Simulation summary

Compound & Symmetry & Functional & Result & experiment \\
\hline
V4Cr3Co & Pmmm & r²SCAN & d$_{NN}$(V–Cr) 2.49 Å; d$_{NN}$(V–Co) 2.52 Å & - \\
KV(SO4)2 & C2/m & r2SCAN+U & electron effective mass m$_e$* along the b direction 5.4 mₑ; m$_e$* along a 24 mₑ & - \\
Chevrel phase HoMo$_6$S$_8$ & - & r²SCAN & mean ε2 over 800–2500 nm (interband only, no Drude term) 2.9 & - \\
IrNb$_{14}$Ta & Cmmm & r²SCAN & Drude plasma energy ħΩ_p 5.90 eV; root mean square (RMS) electron velocity on the Fermi surface 4.52 ×10⁵ m/s; ρλ 6.97 ×10⁻¹⁶ Ω m²; plasma frequency along the direction where it is lowest 5.04 eV; ω$_p$,max 6.99 eV; resistivity–mean free path product along the best axis 4.99 ×10⁻¹⁶ Ω m² & - \\
Pa2O5 & C2/c & r²SCAN & energy above hull (E$_{hull}$) 46 meV atom⁻¹; cohesive energy of the solid 7.65 eV per atom; mass per unit volume 7.79 g/cm^3; formation energy per atom including spin-orbit coupling -3.829 eV per atom & Pa2O5 (cubic fluorite-related, Fm-3m): density = 11.14 g/cm³ \\
MgSiSr & P6$_3$/mmc & r2SCAN shifted to the HSE06 gap & computed absorption onset relative to the band gap 0.56 eV; direct optical absorption onset E$_{onset}$ at 10 μm⁻¹ 1.44 eV; optical absorption coefficient for vertical transitions at a wavelength of 589 nm 76 per μm; ideal solar cell efficiency for a 0.5 μm thick absorber with direct absorption only 2.5 % & - \\
ordered Mg$_{0.25}$Zn$_{0.75}$WO$_4$ & P2 & r²SCAN & electron effective mass for density of states calculations 1.7 mₑ; CB effective density of states at 300 K 5.7e+19 cm^-3; energy distance from the lowest conduction band to the next 0.28 eV; hole mass 3.4 mₑ; m$_h$* (DOS) 6.7 mₑ; effective density of states in the valence band at 300 K 4.4e+20 cm^-3 & - \\
AuP$_2$Pd$_5$ & Immm & r²SCAN & volume per atom 15.6 Å³ per atom & - \\
NaS$_2$Y & R$\bar{3}$m & r²SCAN & electron effective mass for density of states calculations 1.4 mₑ; CB effective density of states at 300 K 4.4e+19 cm^-3; energy distance from the lowest conduction band to the next 2.60 eV; hole mass 1.1 mₑ; m$_h$* (DOS) 2.3 mₑ; effective density of states in the valence band at 300 K 8.5e+19 cm^-3 & - \\
Rb$_4$Te$_8$UY$_3$ & R$\bar{3}$m & r2SCAN+rVV10 & m$_n$* parallel to the (001) plane 0.44 mₑ; c-axis electron effective mass 0.74 mₑ & - \\
PtSrZn & Pnma & r²SCAN & bare conduction-electron plasma energy E$_p$ 4.22 eV; minimum unscreened ħω_p over polarizations 3.74 eV; lowest plasmon energy ħω_pl 6.85 eV; fraction of incident sunlight absorbed by an opaque specimen 44 %; visible light transmittance of a 10 nm film 26 %; width of the hyperbolic region 0.00 eV & - \\
Cs$_3$O$_6$PaSr$_2$ & C2/m & r²SCAN & conduction-band effective mass at 2° from the a axis 0.47 mₑ; electron effective mass m$_e$* along the b direction 0.60 mₑ; m$_e$* (2° from c*) 1.9 mₑ & - \\
Ba2RhO4 & I4/mmm & r²SCAN & spin polarization P of the electric current -51 % & - \\
tetragonal O2 S1 Sr1 Zr1 & P4mm & r2SCAN shifted to the HSE06 gap & direct optical absorption onset E$_{onset}$ at 1 μm⁻¹ 5.27 eV; computed absorption onset relative to the band gap 1.11 eV; direct optical absorption onset E$_{onset}$ at 10 μm⁻¹ 5.36 eV; optical absorption coefficient for vertical transitions at a wavelength of 589 nm 0.00 per μm; ideal solar cell efficiency for a 0.5 μm thick absorber with direct absorption only 0.0 % & - \\
C$_{12}$H$_8$N$_6$O$_2$S & C2/c & HSE & computed energy band gap 3.87 eV & - \\
Mg4PdAg & P4/mmm & r²SCAN & bare conduction-electron plasma energy E$_p$ 6.87 eV; minimum unscreened ħω_p over polarizations 5.67 eV; lowest plasmon energy ħω_pl 10.25 eV; LSPR quality factor −ε′/ε″ (λ = 633 nm) 0.48; fraction of incident sunlight absorbed by an opaque specimen 24 %; visible light transmittance of a 10 nm film 23 % & - \\
Ba2PbIrO6 & C2/m & r²SCAN & effective mass of holes at 17° to the c-axis 0.27 mₑ; hole effective mass along the b axis 0.49 mₑ; hole effective mass at 17° from the normal to the bc plane 0.75 mₑ & - \\
Na3Fe2S4 & Pnma & r²SCAN & d$_{NN}$(Fe–S) 2.27 Å; d$_{NN}$(Na–S) 2.81 Å & - \\
CNS$_2$Ti$_4$ & P$\bar{3}$m1 & r²SCAN & per-atom electron population of the occupied Ti(3d) states 2.7; centre of gravity of the occupied Ti 3d states with respect to the Fermi energy -3.20 eV; per-atom electron population of the occupied C(2p) states 3.4; centre of gravity of the occupied C 2p states with respect to the Fermi energy -3.76 eV; per-atom electron population of the occupied N(2p) states 4.2; centre of gravity of the occupied N 2p states with respect to the Fermi energy -5.71 eV & - \\
Se$_3$Sn & P2$_1$/m & r2SCAN+rVV10 & stiffness matrix element C$_{11}$ 58.5 GPa; stiffness matrix element C$_{12}$ 5.1 GPa; stiffness matrix element C$_{13}$ -3.2 GPa; stiffness matrix element C$_{22}$ 56.7 GPa; stiffness matrix element C$_{23}$ 21.9 GPa; stiffness matrix element C$_{33}$ 35.0 GPa & - \\
ordered Cs$_{1.5}$Rb$_{0.5}$CdSn & Pm & r2SCAN shifted to the HSE06 gap & n$_∞$ 3.16; high-frequency dielectric constant 10.0; optical constant n at 589 nm 3.70; birefringence in the long-wavelength limit 0.641; birefringence (λ = 589 nm) 1.507; direct optical absorption onset E$_{onset}$ at 1 μm⁻¹ 0.75 eV & - \\
NiSr$_2$ & C2/m & r2SCAN+rVV10 & worst-axis ρ$_{0λ}$ 69.4 ×10⁻¹⁶ Ω m² & - \\
Rb3Cd2Cl7 & I4/mmm & HSE & computed E$_g$^dir 4.52 eV; computed E$_{gap}$ with SO coupling 3.92 eV & - \\
C$_7$H$_{10}$N$_2$O$_2$ & P$\bar{1}$ & HSE & computed energy band gap 4.48 eV & - \\
N$_4$YZr$_4$ & I4/m & r²SCAN & shear modulus G 126 GPa; Young's modulus 313 GPa; Poisson's ratio σ 0.24; mass per unit volume 6.71 g/cm^3; B 198 GPa; universal elastic anisotropy (A$_U$) 0.07 & - \\
CaLaZn4 & Immm & r²SCAN & shear modulus G 24.1 GPa; Young's modulus 62.8 GPa; Poisson's ratio σ 0.30; mass per unit volume 5.47 g/cm^3; B 50.6 GPa; universal elastic anisotropy (A$_U$) 0.52 & - \\
C$_2$GaHf$_4$Mg & P$\bar{6}$m2 & r²SCAN & N(E$_F$) including spin-orbit coupling 0.41 per eV per atom & - \\
Ga$_3$Hf$_3$Nb$_2$ & P6$_3$/mcm & r²SCAN & worst-axis ρ$_{0λ}$ 36.1 ×10⁻¹⁶ Ω m² & - \\
Au3Zn & Cmce & r²SCAN & σ$_{abs}$/V for a small spherical nanoparticle in water at λ = 400–700 nm 21 μm²/μm³; σ$_{abs}$/V for a small spherical nanoparticle in water at λ = 700–1350 nm 1.6 μm²/μm³ & - \\
Ce$_3$Rb$_3$Se$_8$Th & R$\bar{3}$m & r2SCAN+rVV10 & electron effective mass for density of states calculations 12 mₑ; CB effective density of states at 300 K 1.1e+21 cm^-3; spacing of the two lowest conduction bands in the spin channel of the CBM 0.00 eV; separation between E$_c$↑ and E$_c$↓ 0.04 eV; m$_h$* (DOS) 20 mₑ; effective density of states in the valence band at 300 K 2.3e+21 cm^-3 & - \\
NbPdSi & Pnma & r²SCAN & stiffness matrix element C$_{44}$ 102 GPa; stiffness matrix element C$_{55}$ 92.7 GPa; stiffness matrix element C$_{66}$ 125 GPa & - \\
AlV3O6 & C2 & r2SCAN+U & bulk modulus B 155 GPa & - \\